Simulation summary

K2O7Pa2Sr (I4/mmm, #139); DFT (r2SCAN); formation enthalpy: -3.26 eV per atom